Simulation summary

Compound & System & Functional & Remark & Ga 1s XPS binding energy shift (initial-state approximation) referenced to the mean of all Ga sites in the defect-free film [eV] & Initial-state Ga 1s core-level binding energy shift relative to the same atom in the defect-free structure [eV] \\
\hline
low-density a-InGaZnO$_4$ model with ρ = 4.75 g·cm⁻³ & Ga atom (bonded to 4 O; 3.82 Å from the defect) at an O vacancy (charge +2; the missing O was bonded to 1 In, 1 Ga and 2 Zn; nearest metals Zn at 1.9 Å, Ga at 2.2 Å, In at 2.6 Å, Zn at 2.7 Å and Zn at 3.0 Å) & r2SCAN & not checked against measurements; a learned potential made the glass; includes a lasting rearrangement of the glass; without the cell's charged background, about 0.2 eV higher per unit of positive charge; with the core hole its sign may differ & -0.21 & 0.07 \\